First-principles data

Be/BeTe(001) Schottky junction / r²SCAN with HSE06 band edges (remark: this method failed a lab check: a barrier's change between two contacts on one III–V crystal; this method failed a lab check: a barrier's change between two nitrides or other such compounds on Si or Ge) / n-type Schottky barrier: 1.49 eV / p-type Schottky barrier: 0.922 eV